Simulation summary

Crystal & Symmetry & System & Method & Remark & Result \\
\hline
monoclinic gallium oxide & - & Ag at the Ga position (Ag$_{Ga}$), charge +1, spin 1/2, on the Ga site with 6 O at a mean 2.00 Å, about C1 symmetry, nucleus: O with 3 Ga at 1.92 to 2.13 Å and 1 Ag at 2.04 Å, 2.7 Å from the atom with the most spin & r²SCAN on HSE06 geometries & - & quadrupole coupling eQVzz/h of ¹⁷O -5.07 MHz; net spin on the atom (in its Voronoi cell) 0.040 electrons \\
rutile titanium dioxide & #136 & Ir at the Ti position (Ir$_{Ti}$), charge +1, spin 1, about D2h symmetry, nucleus: O with 1 Ir at 1.97 Å and 2 Ti at 1.97 to 1.99 Å, 1.97 Å from the atom with the most spin, mean of 4 alike & r²SCAN on HSE06 geometries & - & quadrupole coupling eQVzz/h of ¹⁷O -4.72 MHz; net spin on the atom (in its Voronoi cell) 0.094 electrons \\
cassiterite (tin dioxide) & - & Ga at the Sn position next to F at the O position (Ga$_{Sn}$–F$_{O}$), charge +1, spin 1/2, about Cs symmetry, nucleus: O with 1 Ga at 1.97 Å and 2 Sn at 2.09 to 2.10 Å, 2.77 Å from the atom with the most spin, mean of 2 alike & r²SCAN on HSE06 geometries & - & quadrupole coupling eQVzz/h of ¹⁷O 5.86 MHz; net spin on the atom (in its Voronoi cell) 0.053 electrons \\
HfZrO$_{4}$ (HZO) & #7 & Y at the Zr position next to Ta at the Hf position (Y$_{Zr}$–Ta$_{Hf}$), polar orthorhombic phase, Hf and Zr in alternate (001) planes, charge +1, spin 1/2, about C1 symmetry, nucleus: O with 2 Hf at 2.05 to 2.28 Å and 1 Zr at 2.17 Å, 2.39 Å from the atom with the most spin & r²SCAN on HSE06 geometries & a lower, rearranged state exists & quadrupole coupling eQVzz/h of ¹⁷O -4.20 MHz; net spin on the atom (in its Voronoi cell) 0.272 electrons \\
corundum (alumina) & - & Ni interstitial (Ni$_{i}$), charge +1, spin 1/2, about Ci symmetry, nucleus: O with 4 Al at 1.87 to 2.04 Å and 1 Ni at 2.13 Å, 2.13 Å from the atom with the most spin, mean of 2 alike & r²SCAN on HSE06 geometries & - & quadrupole coupling eQVzz/h of ¹⁷O 1.82 MHz; net spin on the atom (in its Voronoi cell) -0.008 electrons \\
m-hafnium oxide & - & F interstitial next to S at the O position (F$_{i}$–S$_{O}$), charge 0, spin 1/2, on the O site with 3 Hf at a mean 2.08 Å, about C1 symmetry, nucleus: O with 3 Hf at 2.06 to 2.12 Å, 2.48 Å from the atom with the most spin & r²SCAN on HSE06 geometries & this charge is never the stable one & quadrupole coupling eQVzz/h of ¹⁷O -1.23 MHz; net spin on the atom (in its Voronoi cell) 0.110 electrons \\
MgO (magnesium oxide) & - & Ti at the Mg position next to F at the O position (Ti$_{Mg}$–F$_{O}$), charge 0, spin 3/2, about Cs symmetry, nucleus: O with 6 Mg at 2.09 to 2.11 Å, 3.58 Å from the atom with the most spin & r²SCAN on HSE06 geometries & - & quadrupole coupling eQVzz/h of ¹⁷O 0.29 MHz; net spin on the atom (in its Voronoi cell) 0.033 electrons \\
zircon-type hafnium silicate & - & H interstitial next to La at the Hf position (H$_{i}$–La$_{Hf}$), charge +1, spin 1/2, about C1 symmetry, nucleus: O with 1 Si at 1.60 Å, 1 Hf at 2.12 Å and 1 La at 2.40 Å, 2.41 Å from the atom with the most spin & r²SCAN on HSE06 geometries & the defect's images may have set the spin's place & quadrupole coupling eQVzz/h of ¹⁷O 3.39 MHz; net spin on the atom (in its Voronoi cell) 0.097 electrons \\
ZrSiO4 & I41/amd & vacancy of O next to a vacancy of O, charge -3, spin 1/2, about C1 symmetry, nucleus: O with 1 Si at 1.62 Å and 2 Zr at 2.11 to 2.28 Å, 2.28 Å from the atom with the most spin & r²SCAN on HSE06 geometries & - & quadrupole coupling eQVzz/h of ¹⁷O -2.94 MHz; net spin on the atom (in its Voronoi cell) 0.041 electrons \\
monoclinic zirconia & #14 & Pd at the Zr position (Pd$_{Zr}$), charge +2, spin 1, about C1 symmetry, nucleus: O with 3 Zr at 2.17 to 2.25 Å, 2.61 Å from the atom with the most spin & r²SCAN on HSE06 geometries & a lower, rearranged state exists & quadrupole coupling eQVzz/h of ¹⁷O -11.8 MHz; net spin on the atom (in its Voronoi cell) 0.727 electrons \\
bixbyite indium oxide & #206 & Si at the In position next to Mg at the In position (Si$_{In}$–Mg$_{In}$), charge +1, spin 1/2, on the In site with 6 O at a mean 2.18 Å and the In site with 6 O at a mean 2.19 Å, about C1 symmetry, nucleus: O with 1 Si at 1.68 Å and 1 In at 2.34 Å, 2.62 Å from the atom with the most spin & r²SCAN on HSE06 geometries & a lower, rearranged state exists & quadrupole coupling eQVzz/h of ¹⁷O -3.89 MHz; net spin on the atom (in its Voronoi cell) 0.078 electrons \\
alpha-quartz silica & #154 & Ag at the Si position (Ag$_{Si}$), charge +1, spin 1, about C1 symmetry, nucleus: O with 1 Si at 1.70 Å and 1 Ag at 2.23 Å, 2.94 Å from the atom with the most spin & r²SCAN on HSE06 geometries & a lower, rearranged state exists; may be spin-contaminated & quadrupole coupling eQVzz/h of ¹⁷O -12.6 MHz; net spin on the atom (in its Voronoi cell) 0.814 electrons \\
rutile GeO2 & P42/mnm & Cu on Ge's site, charge -2, spin 1/2, about C2h symmetry, nucleus: O with 2 Ge at 1.80 to 1.81 Å and 1 Cu at 2.00 Å, 2.0 Å from the atom with the most spin, mean of 2 alike & r²SCAN on HSE06 geometries & the sign means little, as η is near 1 & quadrupole coupling eQVzz/h of ¹⁷O -6.94 MHz \\
cubic yttrium oxide & - & N at the O position next to N at the O position (N$_{O}$–N$_{O}$), charge +2, spin 1, about C2 symmetry, nucleus: O with 4 Y at 2.20 to 2.35 Å, 4.61 Å from the atom with the most spin, mean of 2 alike & r²SCAN on HSE06 geometries & - & quadrupole coupling eQVzz/h of ¹⁷O -0.88 MHz; net spin on the atom (in its Voronoi cell) 0.005 electrons \\
ZnO (zinc oxide) & - & N at the O position next to Li at the Zn position (N$_{O}$–Li$_{Zn}$), charge -1, spin 1/2, about C3v symmetry, nucleus: O with 4 Zn at 1.96 to 2.02 Å, 3.07 Å from the atom with the most spin, mean of 3 alike & r²SCAN on HSE06 geometries & - & quadrupole coupling eQVzz/h of ¹⁷O 0.38 MHz; net spin on the atom (in its Voronoi cell) 0.025 electrons \\